Simulation summary

When tetragonal Ta3Si in P4_2/n, no. 86 is calculated with r2SCAN meta-GGA, the bulk modulus is 221 GPa.

When Dy2ZrS5 in Pnma is calculated with r²SCAN+rVV10, the density is 5.97 g/cm³ and the energy above competing phases is -30 meV/atom.

When rock-salt tantalum(IV) carbide in Fm-3m, no. 225 (wavelength: 633, thickness: 10) is calculated with r2SCAN meta-GGA, the yellowness b* is 29, the chroma C* is 29, the share of sunlight that a flat surface absorbs is 30 %, the transmittance of daylight through a film 10 nm thick is 46 %, the width of the hyperbolic range of photon energy is 0.00 eV and the contrast of the reflectance between polarisations at 633 nm is 0 points.

When Co2ZnGe in Fm-3m is calculated with r²SCAN, with independent particles, the film's extinction coefficient k at 365 nm is 1.53 and the film's refractive index n at 365 nm is 2.31.